DFT results

near-interface V_O–F defect in the o-Hf0.5Zr0.5O2(100)/a-SiO2 stack, 1.8 Å from interface 1, on the orthorhombic Hf0.5Zr0.5O2 side; DFT (r2SCAN) (remark: one site in one model; not checked against measurements); binding energy (positive if bound) relative to interstitial F 3.5 Å into the orthorhombic Hf0.5Zr0.5O2 (Fermi level at the CBM of orthorhombic Hf0.5Zr0.5O2): 0.80 eV